Calculated properties

We ran r²SCAN on Fe2NiPtN (space group P4/mmm) (remark: metallic, and in good metals electrons carry most of the heat) and found that its K/G is 3.21, its longitudinal sound velocity is 5.27 km s⁻¹, its transverse elastic wave velocity vt is 2.47 km s⁻¹, its average speed of sound is 2.78 km s⁻¹, its characteristic Debye temperature Θ is 369 K and its κL,min is 1.1 W/m-K.
When LiBaGdO3 (space group Cmcm) is calculated with r²SCAN, the K/G is 2.25, the longitudinal sound velocity is 4.85 km s⁻¹, the transverse elastic wave velocity vt is 2.56 km s⁻¹, the average speed of sound is 2.87 km s⁻¹, the characteristic Debye temperature Θ is 346 K and the κL,min is 0.91 W/m-K.
When Sr3CaGe2 (space group Ibam) is calculated with r²SCAN, the K/G is 1.66, the longitudinal sound velocity is 3.51 km s⁻¹, the transverse elastic wave velocity vt is 2.03 km s⁻¹, the average speed of sound is 2.25 km s⁻¹, the characteristic Debye temperature Θ is 207 K and the κL,min is 0.40 W/m-K.
We ran r²SCAN on Zr3TiIn2 (space group Cmmm) (remark: metallic, and in good metals electrons carry most of the heat) and found that its K/G is 2.35, its longitudinal sound velocity is 4.68 km s⁻¹, its transverse elastic wave velocity vt is 2.44 km s⁻¹, its average speed of sound is 2.73 km s⁻¹, its characteristic Debye temperature Θ is 292 K and its κL,min is 0.69 W/m-K.
We ran r²SCAN on AgCdVO4 (space group Pnma) and found that its K/G is 3.32, its longitudinal sound velocity is 4.97 km s⁻¹, its transverse elastic wave velocity vt is 2.30 km s⁻¹, its average speed of sound is 2.60 km s⁻¹, its characteristic Debye temperature Θ is 326 K and its κL,min is 0.95 W/m-K.
When C14H11N3S2 (space group P-1) is calculated with r2SCAN+rVV10, the K/G is 2.34, the longitudinal sound velocity is 3.87 km s⁻¹, the transverse elastic wave velocity vt is 2.02 km s⁻¹, the average speed of sound is 2.26 km s⁻¹, the characteristic Debye temperature Θ is 312 K and the κL,min is 0.95 W/m-K.
We ran r²SCAN on Cu6Hg3As4S12 (space group R3) and found that its K/G is 2.54, its longitudinal sound velocity is 4.15 km s⁻¹, its transverse elastic wave velocity vt is 2.11 km s⁻¹, its average speed of sound is 2.36 km s⁻¹, its characteristic Debye temperature Θ is 257 K and its κL,min is 0.62 W/m-K.
When ZrTiPd (space group I4mm) is calculated with r²SCAN (remark: metallic, and in good metals electrons carry most of the heat), the K/G is 3.17, the longitudinal sound velocity is 5.08 km s⁻¹, the transverse elastic wave velocity vt is 2.39 km s⁻¹, the average speed of sound is 2.69 km s⁻¹, the characteristic Debye temperature Θ is 306 K and the κL,min is 0.80 W/m-K.
We ran r²SCAN on BaNi2Zn (space group R-3m) (remark: metallic, and in good metals electrons carry most of the heat) and found that its K/G is 2.57, its longitudinal sound velocity is 3.94 km s⁻¹, its transverse elastic wave velocity vt is 2.00 km s⁻¹, its average speed of sound is 2.24 km s⁻¹, its characteristic Debye temperature Θ is 243 K and its κL,min is 0.59 W/m-K.
We ran r²SCAN on BaCaCu2Ga2 (space group P-3m1) (remark: metallic, and in good metals electrons carry most of the heat) and found that its K/G is 4.03, its longitudinal sound velocity is 3.50 km s⁻¹, its transverse elastic wave velocity vt is 1.51 km s⁻¹, its average speed of sound is 1.71 km s⁻¹, its characteristic Debye temperature Θ is 178 K and its κL,min is 0.45 W/m-K.
We ran r²SCAN on LaMgPd4 (space group F-43m) (remark: metallic, and in good metals electrons carry most of the heat) and found that its K/G is 3.40, its longitudinal sound velocity is 4.34 km s⁻¹, its transverse elastic wave velocity vt is 1.99 km s⁻¹, its average speed of sound is 2.25 km s⁻¹, its characteristic Debye temperature Θ is 252 K and its κL,min is 0.66 W/m-K.
We ran r²SCAN on SmCoSi (space group P4/nmm) (remark: metallic, and in good metals electrons carry most of the heat) and found that its K/G is 1.67, its longitudinal sound velocity is 4.49 km s⁻¹, its transverse elastic wave velocity vt is 2.59 km s⁻¹, its average speed of sound is 2.87 km s⁻¹, its characteristic Debye temperature Θ is 324 K and its κL,min is 0.77 W/m-K.
When K4CdBr6 (space group R-3c) is calculated with r2SCAN+rVV10, the K/G is 1.82, the longitudinal sound velocity is 3.01 km s⁻¹, the transverse elastic wave velocity vt is 1.70 km s⁻¹, the average speed of sound is 1.89 km s⁻¹, the characteristic Debye temperature Θ is 177 K and the κL,min is 0.35 W/m-K.
We ran r²SCAN on MgGe2O5 (space group P-1) and found that its K/G is 1.72, its longitudinal sound velocity is 7.38 km s⁻¹, its transverse elastic wave velocity vt is 4.22 km s⁻¹, its average speed of sound is 4.69 km s⁻¹, its characteristic Debye temperature Θ is 646 K and its κL,min is 1.9 W/m-K.
We ran r²SCAN on La2ZnSnS5 (space group Cmc21) and found that its K/G is 2.41, its longitudinal sound velocity is 4.55 km s⁻¹, its transverse elastic wave velocity vt is 2.35 km s⁻¹, its average speed of sound is 2.63 km s⁻¹, its characteristic Debye temperature Θ is 275 K and its κL,min is 0.63 W/m-K.
We ran r2SCAN+rVV10 on BaAgScSe3 (space group P21/m) and found that its K/G is 1.98, its longitudinal sound velocity is 3.83 km s⁻¹, its transverse elastic wave velocity vt is 2.10 km s⁻¹, its average speed of sound is 2.34 km s⁻¹, its characteristic Debye temperature Θ is 237 K and its κL,min is 0.52 W/m-K.
When Ta7B4C4 (space group Immm) is calculated with r²SCAN (remark: metallic, and in good metals electrons carry most of the heat), the K/G is 1.49, the longitudinal sound velocity is 6.61 km s⁻¹, the transverse elastic wave velocity vt is 3.93 km s⁻¹, the average speed of sound is 4.36 km s⁻¹, the characteristic Debye temperature Θ is 587 K and the κL,min is 1.7 W/m-K.
When SrHf4(PO4)6 (space group R-3) is calculated with r²SCAN, the K/G is 1.32, the longitudinal sound velocity is 5.37 km s⁻¹, the transverse elastic wave velocity vt is 3.30 km s⁻¹, the average speed of sound is 3.64 km s⁻¹, the characteristic Debye temperature Θ is 444 K and the κL,min is 1.1 W/m-K.
When CaIn6Ga2 (space group C2/m) is calculated with r²SCAN (remark: metallic, and in good metals electrons carry most of the heat), the K/G is 4.01, the longitudinal sound velocity is 2.97 km s⁻¹, the transverse elastic wave velocity vt is 1.29 km s⁻¹, the average speed of sound is 1.45 km s⁻¹, the characteristic Debye temperature Θ is 148 K and the κL,min is 0.36 W/m-K.
We ran r2SCAN+U on V2OF5 (space group P1) and found that its K/G is 0.66, its longitudinal sound velocity is 4.90 km s⁻¹, its transverse elastic wave velocity vt is 3.47 km s⁻¹, its average speed of sound is 3.76 km s⁻¹, its characteristic Debye temperature Θ is 481 K and its κL,min is 1.2 W/m-K.
We ran r²SCAN on ZnPtF6 (space group P-31c) and found that its K/G is 1.85, its longitudinal sound velocity is 3.73 km s⁻¹, its transverse elastic wave velocity vt is 2.09 km s⁻¹, its average speed of sound is 2.33 km s⁻¹, its characteristic Debye temperature Θ is 302 K and its κL,min is 0.83 W/m-K.
We ran r²SCAN on RuIrZn (space group I4mm) (remark: metallic, and in good metals electrons carry most of the heat) and found that its K/G is 1.94, its longitudinal sound velocity is 5.22 km s⁻¹, its transverse elastic wave velocity vt is 2.89 km s⁻¹, its average speed of sound is 3.21 km s⁻¹, its characteristic Debye temperature Θ is 398 K and its κL,min is 1.1 W/m-K.
We ran r²SCAN on Sr2TiPd3Sb4 (space group P-4m2) (remark: metallic, and in good metals electrons carry most of the heat) and found that its K/G is 2.94, its longitudinal sound velocity is 4.02 km s⁻¹, its transverse elastic wave velocity vt is 1.94 km s⁻¹, its average speed of sound is 2.18 km s⁻¹, its characteristic Debye temperature Θ is 226 K and its κL,min is 0.53 W/m-K.
We ran r2SCAN+rVV10 on Cs2SbCl6 (space group I41/amd) and found that its K/G is 1.78, its longitudinal sound velocity is 2.59 km s⁻¹, its transverse elastic wave velocity vt is 1.47 km s⁻¹, its average speed of sound is 1.63 km s⁻¹, its characteristic Debye temperature Θ is 155 K and its κL,min is 0.31 W/m-K.